Simulation summary

| Crystal | System | Functional | Remark | Result |
|---|---|---|---|---|
| Ti_Hf in the TiN(001)/m-HfO₂(010)/TiN(001) stack with 7.5 excess O per nm² | 2.9 Å from the electrode's outer plane at interface 1, at a site bonded to 7 O, 9.4×10¹³ per cm² | DFT-r2SCAN | one site in one model | defect-induced gain in Bader electrons of the electrode -0.01; Ti–O bond length, the shortest bond of the Ti atom 1.92 Å; atoms-in-molecules (AIM) net charge on the titanium atom 2.32 e |
| H on O's site in a stack of amorphous HfO2 and amorphous SiO2 between TiN(001) electrodes with 1.7 more O per nm² | 2.1 Å from the electrode's outer plane at interface 1 (with the amorphous HfO₂), at a site bonded to 2 Hf + 1 Ti, 8.6×10¹³ per cm² | DFT-r2SCAN | one site in one model | defect-induced gain in Bader electrons of the electrode 0.46; H–Hf bond length, the shortest bond of the H atom 1.99 Å; atoms-in-molecules (AIM) net charge on the hydrogen atom -0.65 e |
| N_O in a stack of (001)-oriented m-HfO₂ between (001)-oriented TaN electrodes | site coordinated to 2 Hf and 1 Ta, 2.1 Å from the electrode's surface plane at interface 1, 7.5×10¹³ cm⁻² | LAK | one site in one model | defect-induced gain in Bader electrons of the electrode 0.39; atoms-in-molecules (AIM) net charge on the nitrogen atom -1.80 e |
| Mo on Al's site in a stack of amorphous Al2O3 between Mo(110) electrodes | 2.3 Å from the electrode's outer plane at interface 1, at a site bonded to 4 O, 8.9×10¹³ per cm² | LAK | one site in one model; the defect moves or rebonds away from this site; includes another atom's leaving its site | defect-induced gain in Bader electrons of the electrode 0.04; atoms-in-molecules (AIM) net charge on the molybdenum atom 1.59 e |
| an O vacancy in a stack of amorphous HfO2 between Ti3AlC(001) electrodes | 9.2 Å from the electrode's outer plane at interface 1, in the amorphous HfO2, at a site bonded to 4 Hf, 7.2×10¹³ per cm² | DFT-r2SCAN | one site in one model | defect-induced gain in Bader electrons of the electrode 0.03; nearest Hf-Hf distance spanning the vacancy 3.25 Å |
| V_O in an Mo(110)/a-SiO₂/Mo(110) stack with 1.8 extra O atoms per nm² | site coordinated to 2 Mo and 1 Si, 1.7 Å from the electrode's surface plane at interface 1, 8.9×10¹³ cm⁻² | DFT-HSE06 | one site in one model; only metastable here | defect-induced gain in Bader electrons of the electrode 0.37 |
| Al on Zr's site in a stack of orthorhombic Hf0.5Zr0.5O2 between TiN(111) electrodes | 2.8 Å from the electrode's outer plane at interface 1, at a site bonded to 6 O, 6.3×10¹³ per cm² | DFT-HSE06 | one site in one model; run without spin | defect-induced gain in Bader electrons of the electrode -0.33; atoms-in-molecules (AIM) net charge on the aluminum atom 1.57 e |
| extra H atom at an interstitial site in a stack of amorphous ZrO₂ between TiN(001) electrodes | 1.8 Å from the outermost atomic plane of the electrode at interface 1, 8.6×10¹³ cm⁻² | DFT-r2SCAN | one site in one model | defect-induced gain in Bader electrons of the electrode 0.27; H–Ti bond length, the shortest bond of the H atom 1.95 Å; atoms-in-molecules (AIM) net charge on the hydrogen atom -0.61 e |
| H_O substitution in the TaN(001)/amorphous SiO₂/TaN(001) sandwich containing 4.0 extra O per nm² | site coordinated to 1 Si and 1 Ta, 2.6 Å from the electrode's surface plane at interface 1, 8.0×10¹³ cm⁻² | DFT-HSE06 | one site in one model | defect-induced gain in Bader electrons of the electrode 0.57; atoms-in-molecules (AIM) net charge on the hydrogen atom -0.70 e |
| V_O in an Ru(0001)/a-SiO₂/Ru(0001) stack with 1.1 extra O atoms per nm² | site coordinated to 1 Ru and 1 Si, 2.0 Å from the electrode's surface plane at interface 1, 10.5×10¹³ cm⁻² | DFT-HSE06 | one site in one model; run without spin | defect-induced gain in Bader electrons of the electrode 0.56 |
| interstitial O in a stack with an a-SiO₂ dielectric, TiN(001) top and bottom electrodes and 1.7 extra O per nm² | 1.8 Å from the outermost atomic plane of the electrode at interface 2, 8.6×10¹³ cm⁻² | LAK | one site in one model | defect-induced gain in Bader electrons of the electrode -1.31; atoms-in-molecules (AIM) net charge on the oxygen atom -1.46 e |
| V_O defect in a stack of a-Al₂O₃ sandwiched between Pt(111) electrodes | site coordinated to 2 Al and 1 Pt, 2.2 Å from the electrode's surface plane at interface 2, 9.9×10¹³ cm⁻² | DFT-PBEsol | one site in one model | defect-induced gain in Bader electrons of the electrode 1.04 |
| V_O defect in a stack of a-Al₂O₃ sandwiched between W(110) electrodes | in a-Al₂O₃, 5.8 Å from the outermost atomic plane of the electrode at interface 1, coordinated by 4 Al, 8.8×10¹³ cm⁻² | LAK | one site in one model; another charge is nearly as low; unstable Bader basins | defect-induced gain in Bader electrons of the electrode -0.24 |
| F on O's site in a stack of orthorhombic Hf0.5Zr0.5O2 between W(001) electrodes with 6.0 more O per nm² | site coordinated to 1 Hf and 2 W, 1.9 Å from the electrode's surface plane at interface 2, 7.5×10¹³ cm⁻² | DFT-r2SCAN | one site in one model | defect-induced gain in Bader electrons of the electrode 0.49; F–Hf bond length, the shortest bond of the F atom 2.23 Å; atoms-in-molecules (AIM) net charge on the fluorine atom -0.82 e |
| Al on Hf's site in a stack of monoclinic HfO2(010) between Mo(110) electrodes | 2.9 Å from the electrode's outer plane at interface 1, at a site bonded to 1 Mo + 5 O, 9.4×10¹³ per cm² | DFT-r2SCAN | one site in one model; includes another atom's leaving its site | defect-induced gain in Bader electrons of the electrode -0.46; Al–O bond length, the shortest bond of the Al atom 1.82 Å; atoms-in-molecules (AIM) net charge on the aluminum atom 2.58 e |
| V_O in a TiN(001)-electrode stack of amorphous Ta₂O₅ | in a-Ta₂O₅, 3.9 Å from the outermost atomic plane of the electrode at interface 1, coordinated by 2 Ta, 8.6×10¹³ cm⁻² | DFT-HSE06 | one site in one model | defect-induced gain in Bader electrons of the electrode 0.00; nearest Ta-Ta distance spanning the vacancy 3.11 Å |